Calculations on an N atom (in a molecule with no bond to the surface; bonded to H, C and N; donating an H bond to O) of intact adsorbed 1,2,4-triazole on Si(100)-(2×1), with one OH and one H on each dimer, and every OH on the same side of the row (coverage 0.85 per nm²) with PBEsol ΔSCF on r²SCAN+rVV10 geometries (remark: the surface is metastable, as it has a lower form) yield a core-level N 1s binding energy (from the vacuum level of the adsorbate-free surface, calibrated to one measured line) of 405.94 eV.